DFT results

Y3SiN (#63) by PBEsol => calculated band gap 0.00 eV
Cu2Ni3Sn2 (C2/m) by r²SCAN => volume 15.7 Å³/atom
Y2ScIrAl3Sn2 (#38) by PBEsol => lowest optical phonon at the zone centre (negative if imaginary) 105.0 cm⁻¹
Fe4Pt (#87), 120° spiral spin structure by AM05 => net magnetic moment 0.00 μB/atom
Ti2Al2C3 (#12) by r²SCAN => calculated band gap 0.00 eV
C6H4F4Cl2N2 (#2) by HSE06+BSE => binding energy of the lowest direct exciton 3.213 eV, energy of the lowest bright exciton 3.730 eV
CuCo2Al3 (I4/mmm) by PBEsol => lowest optical phonon at the zone centre (negative if imaginary) 139.5 cm⁻¹
ErSc2Ga4 (#139) by PBEsol => volume 19.5 Å³/atom